Calculated properties

When MgCd2S3 [Imm2] is calculated with r2SCAN, the rms displacement along one axis at 0 K (Mg) is 0.060 Å, the rms displacement along one axis at 0 K (Cd) is 0.046 Å and the rms displacement along one axis at 0 K (S) is 0.053 Å.